| formula | space group | case | method | average κL at 300 K [W/(m·K)] | κph(300 K) perpendicular to the c axis [W/(m·K)] | κL,c(300 K) [W/(m·K)] | average κL at 300 K (isotopically pure) [W/(m·K)] |
|---|---|---|---|---|---|---|---|
| Al₃PAs₂ | P3m1 | -1% [11̄00] uniaxial strain | PET-OMAD-S (machine-learned potential) | 42.54 | 47.19 | 33.25 | 42.54 |